[DFT (r2SCAN)] Rh_i in amorphous ZrO₂, net charge +1, mean of the cells (remark: not checked against measurements; a learned potential made the glass; an electronic state is unsure; a lower path may be missing): barrier for 10 Å migration out of its deepest site = 2.68 eV
[DFT (r2SCAN)] Ni_i in amorphous ZrSiO₄, net charge +2, mean of the cells (remark: not checked against measurements; a learned potential made the glass): barrier for 10 Å migration out of its deepest site = 1.96 eV
[DD-PBE0 on r2SCAN geometries] an extra Y atom in hydrogenated amorphous carbon (a-C:H) with 36% H, charge +1, mean over cells (remark: not checked against measurements; the glass is a bond-switching model; may be too low, as a lower state was found; a lower path may be missing; an electronic state is unsure): barrier for 10 Å migration out of its deepest site = 2.86 eV
[HSE06 on r2SCAN geometries] Co_i in amorphous MgAl₂O₄, net charge +1, mean of the cells (remark: not checked against measurements; a learned potential made the glass): barrier for 10 Å migration out of its deepest site = 1.72 eV
[r2SCAN+rVV10 on r2SCAN geometries] single Sb interstitial in amorphous sp² BN, net charge 0, mean of the cells (remark: not checked against measurements; the glass is a bond-switching model; the guest binds to a flaw of the glass in some cells; a lower path may be missing; the glass settles at the lowest site, which raises the barrier; may be too low, as a lower state was found): barrier for 10 Å migration out of its deepest site = 4.35 eV
[HSE06 on r2SCAN geometries] Ni_i in amorphous GeO₂, net charge 0, mean of the cells (remark: not checked against measurements; a learned potential made the glass; charge or spin leaves the guest in some cells; an electronic state is unsure): barrier for 10 Å migration out of its deepest site = 2.48 eV
[DD-PBE0 on r2SCAN geometries] an extra Ir atom in organosilicate glass (SiCOH) with one methyl group to three Si, charge 0, mean over cells (remark: not checked against measurements; the glass is a bond-switching model; a lower path may be missing): barrier for 10 Å migration out of its deepest site = 2.19 eV
[r2SCAN+rVV10 on r2SCAN geometries] interstitial Mn in fluorinated silica glass (SiOF) containing 7% F, net charge 0, mean of the cells (remark: not checked against measurements; the glass is a bond-switching model; charge or spin leaves the guest in some cells): barrier for 10 Å migration out of its deepest site = 2.23 eV
[DD-PBE0 on r2SCAN geometries] Ni_i in amorphous ZrO₂, net charge +2, mean of the cells (remark: not checked against measurements; a learned potential made the glass; a lower path may be missing): barrier for 10 Å migration out of its deepest site = 3.07 eV
[DFT (r2SCAN)] extra Co in BPSG doped at 3 B and 2 P per 14 Si, net charge +1, mean of the cells (remark: not checked against measurements; the glass is a bond-switching model): barrier for 10 Å migration out of its deepest site = 1.72 eV
[DFT (r2SCAN)] Ca_i in amorphous Zn₂SiO₄, net charge +2, mean of the cells (remark: not checked against measurements; a learned potential made the glass; a lower path may be missing): barrier for 10 Å migration out of its deepest site = 2.56 eV
[r2SCAN+rVV10 on r2SCAN geometries] amorphous SiOₓ (x = 1.5) containing one interstitial Ti atom, net charge 0, mean of the cells (remark: not checked against measurements; the glass is a bond-switching model; charge or spin leaves the guest in some cells; a lower path may be missing): barrier for 10 Å migration out of its deepest site = 2.23 eV
[PBEsol on r2SCAN geometries] an extra Ni atom in amorphous AlN, charge +1, mean over cells (remark: not checked against measurements; a learned potential made the glass; a lower path may be missing): barrier for 10 Å migration out of its deepest site = 2.43 eV
[DD-PBE0 on r2SCAN geometries] an extra Hf atom in amorphous InGaZnO4, charge +4, mean over cells (remark: not checked against measurements; a learned potential made the glass; a lower path may be missing): barrier for 10 Å migration out of its deepest site = 4.48 eV